With DFT-r2SCAN, we obtain for Zr2Pd2AlSb (I-42d) (remark: doubtful) a conduction-band effective mass of 0.62 m_0.
Calculations on a 2D sheet of ScTl5S4 (C2/m, monoclinic) (thickness 1 layer) with DFT-HSE06 yield a conduction-band effective mass of 0.26 m_0.
With HISS, we obtain for V4O2H7F (P1, triclinic) (remark: doubtful) a conduction-band effective mass of 2.16 m_0.
With DFT-r2SCAN, we obtain for BaAl2Po4 (I422) a conduction-band effective mass of 0.28 m_0.
With DFT-PBEsol, we obtain for In2AsPS4Se4 (C2, monoclinic) a conduction-band effective mass of 0.78 m_0.
Calculations on MgCd2Hf3N6 (P31m, trigonal) with DFT-r2SCAN yield a conduction-band effective mass of 0.30 m_0.
With DFT (LDA), we obtain for Ag2Zn2InGaS6 (P1) a conduction-band effective mass of 0.12 m_0.
With DFT-PBEsol, we obtain for SrCrO4 (I4_1/a, tetragonal) a conduction-band effective mass of 1.98 m_0.
Calculations on Th2S2SeH2 (R-3m, rhombohedral) with r2SCAN+rVV10 yield a conduction-band effective mass of 0.74 m_0.
With r2SCAN+D4, we obtain for Ga2Te5 (C2/m, monoclinic) a conduction-band effective mass of 0.43 m_0.
Calculations on Zr3S2Se4 (R3, rhombohedral) with r2SCAN+D3(BJ) yield a conduction-band effective mass of 0.58 m_0.
Calculations on Al3GaTeSeS2 (Pm, monoclinic) with AM05 yield a conduction-band effective mass of 0.56 m_0.